formula	case	method	remark	activation energy of the defect's diffusivity (charge +1, 100 to 400 °C) [eV]	log10 of the diffusivity's Arrhenius prefactor in cm²/s (charge +1, 100 to 400 °C)
H interstitial defect in amorphous InGaZnO4, cooling rate = 3 K/ps	168-atom sample no. 2	HISS + transition-state theory with r²SCAN prefactors	a learned potential made the glass; the activation energy is too high, to judge by measurements; the highest saddle's energy is only estimated	1.44	-0.9